Computed values

- In4KRb3Sb4H4 (R3m, rhombohedral): DFT-PBEsol formation energy per atom -0.27 eV/atom
- lithium antimony hexafluoride (Fm-3m, cubic): DFT-PBEsol bulk modulus 32 GPa